DFT results

r2SCAN+rVV10 run on MnPtCu₂(100) surface (space group No. 139), 5.5 Å thick film (remark: doubtful: it includes the strain energy of another functional's geometry) finished: specific surface energy = 2.2 J/m2